1. MnFeAl4 (P4/mmm, no. 123): r²SCAN magnetic moment 0.0 μB/atom
2. Ni3Cu2Zn2 (C2/m, no. 12): r²SCAN magnetic moment 0.1 μB/atom
3. MnSiN2 (Pna2_1, no. 33): r²SCAN magnetic moment 0.0 μB/atom
4. AuBe5-type ZrNi5: r²SCAN magnetic moment 0.3 μB/atom